First-principles data

At the BEEF-vdW level, FePtPdNi (No. 38) shows a D(E) averaged from about 0.4 eV below to about 0.4 eV above EF of 0.943 states/eV per atom, an electron spin polarization in an energy window around EF of -58.78 % and a largest atomic spin magnetic moment of 3.130 Bohr magnetons.

At the DFT-HSE06 level, Pt5Ni6 (No. 1) shows a D(E) averaged from about 0.4 eV below to about 0.4 eV above EF of 0.318 states/eV per atom, an electron spin polarization in an energy window around EF of -30.33 % and a largest atomic spin magnetic moment of 1.238 Bohr magnetons.